DFT results

diamond cubic silicon (Fd-3m), interstitial Pt, charge +1, spin 1/2, about C2h symmetry, nucleus: Si with 4 Si at 2.34 to 2.36 Å, 2.34 Å from the atom with the most spin, mean of 2 alike by r2SCAN on HSE06 geometries (remark: probably depends on the cell's size; the isotropic part lacks core polarization) → isotropic HFCC of ²⁹Si 2.03 MHz, anisotropic HF interaction constant b for ²⁹Si (defined by A∥ = a + 2b) -1.02 MHz